initially bare Si(100), with buckled dimers (p(2×2)), after adsorbing 3.4 HCl per nm² (1.18 nm² cell) was studied in r²SCAN+rVV10 (remark: this method missed its lab check on level shifts), where its highest occupied energy level of the slab with respect to vacuum equals -5.89 eV and its lowest unoccupied state of the slab, referenced to the vacuum level equals -4.50 eV.